Calculated properties

According to r2SCAN, a neutral Fe vacancy in Fe5Ir3 [Cmmm] (Fe-rich) has a formation energy of 1.59 eV.